Ni5Cu (P-6m2), +1.5% biaxial strain in the (0001) plane, other dimensions held by vdW-DF2 → electronic density of states near the Fermi level (within about 0.2 eV) 1.746 states/eV per atom, spin polarisation in the vicinity of the Fermi level -77.44 %, maximum local spin moment 0.590 Bohr magnetons
NpP2 (P4/nmm) by LDA+SOC → electronic density of states near the Fermi level (within about 0.2 eV) 1.385 states/eV per atom, maximum local spin moment 1.690 Bohr magnetons, maximum on-site orbital magnetic moment (absolute value) 2.090 Bohr magnetons
Ir2AgZn5 (I4/mmm), uniaxial strain ∥ [100]: -1% by MS0 → electronic density of states near the Fermi level (within about 0.2 eV) 0.357 states/eV per atom
NbFe2 (Fd-3m), on the lattice of LuFe2 by WC → electronic density of states near the Fermi level (within about 0.2 eV) 1.455 states/eV per atom, spin polarisation in the vicinity of the Fermi level -13.63 %, maximum local spin moment 1.711 Bohr magnetons
SbTeSe3 (P21/m), at a pressure of 3 GPa by r2SCAN meta-GGA (remark: doubtful: the cell's symmetry or starting geometry may have kept it from a lower structure) → electronic density of states near the Fermi level (within about 0.2 eV) 0.335 states/eV per atom
WMoIrRh (Pmmm) by DFT (PBEsol) → electronic density of states near the Fermi level (within about 0.2 eV) 0.461 states/eV per atom, ⟨vF⟩ 7.184 10⁵ m/s, GH 184.6 GPa, polycrystalline Young's modulus (Hill) 467.2 GPa, Poisson's ratio (Hill) 0.265, polycrystalline P-wave velocity 5.922 km/s
Ta3W2 (I4/mmm) by r2SCAN+SOC → electronic density of states near the Fermi level (within about 0.2 eV) 0.867 states/eV per atom
MoPt3 (R-3m) by HSEsol → electronic density of states near the Fermi level (within about 0.2 eV) 0.575 states/eV per atom, ⟨vF⟩ 7.131 10⁵ m/s